| Formula | Case | Theory | Remark | Mean energy of the minority-spin Sb p level in the conduction band (above the valence band edge) [eV] | Bottom of the minority-spin Sb p level in the conduction band (above the valence band edge) [eV] | Top of the minority-spin Sb p level in the conduction band (above the valence band edge) [eV] | Filling of the minority-spin Sb p level in the conduction band [%] | Share on Sb of the minority-spin Sb p level in the conduction band [%] |
|---|---|---|---|---|---|---|---|---|
| Pmc21 MgZnO<sub>2</sub> doped with 2.6×10^21 cm^-3 Sb on Zn sites (12.5% substitution) | long-range-ordered alloy, q = 0 dopant with periodic images, r2SCAN lattice of the undoped host, site point group m, no SOC | r2SCAN | not checked against measurements; the host is distorted throughout the cell; another form is close in energy, and other methods may prefer it | 4.76 | 3.77 | 6.33 | 0.0 | 41 |